- OH-terminated α-cristobalite SiO2(101) with 4.9 single Si-OH groups per nm², band of the O-H stretch of hydrogen-bonded OH bonded to Si (one mode per cell) at the reacting site before the step B-O-H* + Hf(NMe2)4 → B-O-Hf(NMe2)3* + HNMe2 (earlier: BCl3 binds at O-H and loses Cl as HCl, then H2O replaces the grafted group's Cl with OH, releasing HCl (twice)), computational cell 1.6 nm² in area: PBEsol (remark: not checked against measurements) IR intensity per cell from the dynamic dipole normal to the surface 66 km/mol